First-principles data

Task: estimate the r2SCAN result for a neutral missing vanadium atom in a sheet of HfVS₂Se₂ (36-site supercell).
Answer: WF 5.93 eV

Task: estimate the vdW-DF2 result for a (100) surface slab of Ca₂AgIn (around 10 Å thick, {110} surface in the parent cubic setting, substitutional La on the outermost Ca sites).
Answer: WF 3.35 eV

Task: estimate the PBEsol result for the (0001) surface of Pt7Ag2 [P-31m] (20.7 Å film).
Answer: WF 5.78 eV

Task: estimate the r2SCAN result for the (100) Th₂NSbO surface [No. 119] (6.0 Å slab) (remark: doubtful).
Answer: WF 2.66 eV

Task: estimate the PBEsol result for the (110) RhNi₄ surface [No. 87] (11.9 Å slab).
Answer: WF 4.57 eV

Task: estimate the PBEsol result for the (110) surface of TiTe4 [P4/mcc] (13.7 Å film).
Answer: WF 4.34 eV

Q: What does HSE06 give for a (11-20) film of BaRhCu2 (about 8 Å thick (on the ordered crystal's own axes), with Ni for the outermost Cu) (remark: doubtful: the run may have ended in a false, metastable or unconverged electronic or spin state)?
A: The WF is 3.00 eV.

Task: estimate the r2SCAN result for the (11-20) Nb₂BAs surface [No. 194] (8.4 Å slab).
Answer: WF 4.13 eV

Task: estimate the r2SCAN result for the (101) Rh₄CoAl₅ surface [No. 123] (11.6 Å slab).
Answer: WF 3.88 eV

Q: What does r2SCAN give for the (11-20) BaHfAs₂ surface [No. 194] (6.0 Å slab)?
A: The WF is 3.31 eV.

Q: What does LDA give for the (11-20) SrMgAu₂Ge₂ surface [No. 164] (8.9 Å slab)?
A: The WF is 4.09 eV.

Task: estimate the SOGGA result for the (100) BaSr₈Ca₄ surface [No. 87] (22.1 Å slab).
Answer: WF 2.58 eV